| Compound | Space group | System | Theory | Remark | Smallest-magnitude principal value of the ¹³⁹La hyperfine tensor [MHz] | Intermediate-magnitude principal value of the ¹³⁹La hyperfine tensor [MHz] | Lanthanum-139 principal hyperfine constant A_zz (largest in magnitude) [MHz] |
|---|---|---|---|---|---|---|---|
| tetragonal HfSiO4 | No. 141 | La_Hf–V_O center, charge 0, spin 1/2, about Cs symmetry, nucleus: La with 7 O at 2.30 to 2.46 Å, part of the defect, 3.57 Å from the atom with the most spin | HSE06 | this charge is never the stable one; the isotropic part lacks core polarization | 85.7 | 87.3 | 172 |